Computed values

When Feᵢ diffusion in Ti₂CN (I4₁/amd) (alloy with ordered site occupancies) is calculated with PBEsol on r2SCAN geometries, the local magnetic moment on Fe in the most stable configuration is 0 μB.

We ran HSE06 on r2SCAN+rVV10 geometries on tetragonal (P42/nmc) Hf0.5Zr0.5O2 with Ca on 3.12% of the cation sites and W on 3.12% of the cation sites (stress-free, one quasi-random Hf15Zr15CaWO64 cell) (remark: not checked against measurements) and found that its HOMO energy relative to the polar Pca2_1 phase, anion-aligned is -0.16 eV and its E_CBM − E_CBM(polar Pca21 phase), aligned at the anions is 0.25 eV.

When a Ga atom (with a share of the trapped electrons; neighbours O at 1.86, 1.87 and 1.87 Å; nearest metal Zn at 2.61 Å; 1.63 Å from the defect) at an O vacancy (charge 0; the missing O was bonded to 1 Ga and 3 Zn; nearest metals Ga at 1.6 Å, Zn at 1.7 Å, Zn at 1.8 Å, Zn at 2.7 Å and Zn at 3.0 Å) in In-Ga-Zn oxide (amorphous, 1:3:6 metal atomic ratio) is calculated with HSE06 on r2SCAN geometries (remark: such values missed their lab check; a learned potential made the glass; the sign means little, as η is near 1), the ⁷¹Ga quadrupole coupling constant (C_Q) is -5.9 MHz and the η (EFG) is 0.98.

We ran HSE06 + transition-state theory with a kT/h prefactor on a near-interface V_N in a pseudomorphic Al₀.₂₅Ga₀.₇₅N/GaN(0001) heterostructure (4.2 Å into the GaN from interface 1, the Ga face, (0001), of GaN against Al0.25Ga0.75N, total charge +1, reaction: the N vacancy + H2 → 2 H on its cations) (remark: one path at one site in one model; not checked against measurements) and found that its common logarithm of the zero-point-corrected back-reaction rate in s⁻¹ at 125 °C is -11.0 and its common logarithm of the zero-point-corrected back-reaction rate in s⁻¹ at 400 °C is -1.0.

We ran binary-encounter-Bethe (BEB) theory on G0W0 levels//ωB97X-D3(BJ) on gaseous ZnMeI (name: iodo(methyl)zinc) (remark: not checked against measurements) and found that its ⟨σ_ion v⟩ for Maxwellian electrons at kT_e = 2 eV is 5.2e-16 m³/s, its ⟨σ_ion v⟩ for Maxwellian electrons at kT_e = 3 eV is 3.8e-15 m³/s, its ⟨σ_ion v⟩ for Maxwellian electrons at kT_e = 5 eV is 2.1e-14 m³/s and its ⟨σ_ion v⟩ for Maxwellian electrons at kT_e = 10 eV is 9.6e-14 m³/s.

We ran DD-PBE0 on r2SCAN geometries on an excess K atom in non-crystalline HfO₂ (total charge +1, E_F halfway between the band edges, sample mean over cells with the metal at each cell's lowest-energy site) (remark: not checked against measurements; a learned potential made the glass; the glass settled further in some cells) and found that its solution energy relative to a free K atom is -2.26 eV.

When an O atom (bonded to 1 In and 2 Ga; to 2 In and 2 Ga without the defect; 2.84 Å from the defect) at an O vacancy (charge +2; the missing O was bonded to 2 In and 1 Zn; nearest metals In at 2.3 Å, Zn at 2.6 Å, Zn at 2.8 Å, In at 2.9 Å and Zn at 3.2 Å) in amorphous In-Ga-Zn oxide (In:Ga:Zn = 2:1:2) is calculated with r²SCAN (remark: such values missed their lab check; a learned potential made the glass), the electric quadrupole coupling constant C_Q of the O-17 nucleus is 3.07 MHz and the η (EFG) is 0.62.

We ran PBEsol ΔSCF on r2SCAN geometries on an O atom (bonded to 2 Al at 1.72 to 1.88 Å and 1 Y at 2.17 Å; bonded to the added Y; 3.4 Å into the amorphous Al2O3 from the electrode's outer plane) at Y on Al's site (2.4 Å into the amorphous Al2O3 from the electrode's outer plane) in a stack of Mo(110)/a-Al₂O₃/Mo(110) MIM structure with 6.2 added oxygen atoms per nm² (remark: atoms' shifts narrowly missed their lab check; one small model of the interface; the stack has a lower, rebuilt form; the shift's zero is unsure by a few tenths of an eV) and found that its O 1s core-level shift relative to the mean binding energy 3 to 5.5 Å from the metal in defect-free amorphous Al₂O₃ is -0.96 eV, its frozen-orbital (initial-state) contribution to the O 1s BE shift relative to the mean line of defect-free amorphous Al₂O₃ at 3–5.5 Å from the metal is -0.75 eV and its O 1s core-level shift due to final-state effects, taking as reference the mean line 3 to 5.5 Å from the metal in the defect-free amorphous Al₂O₃ layer is -0.21 eV.

We ran r²SCAN on Rh diffusing by the vacancy mechanism in MoP (P-6m2) (P-site substitutional–vacancy pair, vacancy also on the P site) and found that its net atomic charge of Rh from Bader analysis, lowest-energy state is -0.41 e, its local magnetic moment on Rh in the most stable configuration is 0 μB, its ground-state relaxation volume is -3.0 Å³, its d_min(Rh-P) in the lowest-energy configuration is 2.34 Å and its d_min(Rh-Mo) in the lowest-energy configuration is 2.51 Å.

We ran r²SCAN on the 12 O atoms (those within 4 Å of the defect) at interstitial H (charge -1; as H on metal; nearest metals In at 1.8 Å, In at 1.9 Å, In at 3.0 Å, In at 3.1 Å and In at 3.1 Å) in amorphous indium-gallium oxide (3:1 In:Ga) (remark: not checked against measurements; a learned potential made the glass; usually not the lowest form at this charge; without the cell's charged background, about 0.2 eV higher per unit of positive charge) and found that its average initial-state O 1s core-level binding energy shift relative to the same atoms in the defect-free structure is -0.21 eV.

We ran PBEsol on HSE06 geometries on a Si vacancy (charge 0; 2.1 Å into the Si from the interface; nearest its centre are Si at 0.8 Å, Si at 2.1 Å and O at 2.2 Å) in a stack of SiO₂/Si(001) under 1.5% biaxial tension (remark: atoms' shifts narrowly missed their lab check; one small model of the interface; atoms move off their sites) and found that its initial-state Si 2p binding energy shift due to the defect, for a single atom 3.9 Å from the defect centre is -0.30 eV, its initial-state Si 2p binding energy shift due to the defect, for a single atom 4.0 Å from the defect centre is -0.15 eV, its initial-state Si 2p binding energy shift due to the defect, for a single atom 4.1 Å from the defect centre is -0.14 eV, its defect-induced initial-state Si 2p binding-energy shift for one atom 4.2 Å from the defect center (lower-valued of 2 site types at that distance) is -0.08 eV and its defect-induced Si 2p BE shift without final-state effects (one atom 4.2 Å from the defect center, higher signed value of the 2 site types there) is 0.03 eV.

When Pt on Al's site in wurtzite AlN (P63mc) (charge -1, spin 1, about Cs symmetry, nucleus: N with 4 Al at 1.90 to 1.91 Å, 3.05 Å from the atom with the most spin) is calculated with DD-PBE0 on HSE06 geometries (remark: the sign means little, as η is near 1), the ¹⁴N NQCC is -0.13 MHz.